First-principles data

formula; symmetry; theory; density of states within about 0.4 eV of the Fermi energy [states/eV per atom]
Ta₂HfNbCo₆Ge₂; #156; r²SCAN; 1.008